Calculated properties

| compound | symmetry | case | theory | remark | result |
|---|---|---|---|---|---|
| MgZn7Si4 | P-43m | - | DFT-HSE06 | - | maximum phonon frequency at Γ (simulation cell) 335.0 cm-1; energy of mixing ΔE_mix (reference states: Mg2Si and Zn2Si, both in space group Fm-3m) 5.457 meV/atom |
| CuCd2 | Fm-3m | - | PET-OMAD-S (machine-learned potential) | - | maximum phonon frequency at Γ (simulation cell) 181.7 cm-1 |
| In3GaP4 | Amm2 | - | DFT-PBEsol | - | maximum phonon frequency at Γ (simulation cell) 356.6 cm-1; energy of mixing ΔE_mix (reference states: GaP and InP, both in space group P42/mnm) 19.07 meV/atom |
| C11b TaNi2 | - | - | MACE-MPA-0 (machine-learned potential) | - | maximum phonon frequency at Γ (simulation cell) 214.8 cm-1 |
| Na2MnSnS4 | I-4 | (001)-plane biaxial strain: +3%, cell clamped out of plane | PET-OMat-S (machine-learned potential) | - | maximum phonon frequency at Γ (simulation cell) 335.4 cm-1; E_strain 10.91 meV/atom; average in-plane stress (tensile positive) 2.070 GPa |
| Rb2TlCO3F | P21/m | - | DFT-HSE06 | - | maximum phonon frequency at Γ (simulation cell) 1499 cm-1 |
| La2Cr4Si3GeC2 | I4mm | - | DFT-r2SCAN | doubtful: the cells may be in different spin or electronic states, so their differences needn't come from the stated change | maximum phonon frequency at Γ (simulation cell) 596.5 cm-1 |
| VInF3 | Pm-3m | (111) plane strained biaxially by -3% | DFT-PBEsol | - | maximum phonon frequency at Γ (simulation cell) 475.2 cm-1; max. atomic spin moment ms 2.276 Bohr magnetons; E_strain 2.671 meV/atom; average in-plane stress (tensile positive) -1.337 GPa |